Simulation summary

crystal  symmetry  system  experiment  functional  calculated electronic band gap [eV]
Ru  R-3m  (0001) surface, 4.3 Å film  bulk Ru (phase not stated): band gap 0 eV (a metal, no gap)  HISS  0.00
Co<sub>7</sub>Nb<sub>2</sub>  #12  (001)-oriented surface, 5.8 Å film  -  HSE03  0.00